{"formula": "gaseous CHF2Br⁺", "case": "doublet, cation of: bromodifluoromethane", "xc": "ωB97X-D3(BJ)", "Hirshfeld spin density on each fluorine atom": 0.00, "Hirshfeld spin population on the Br atom": 1.00}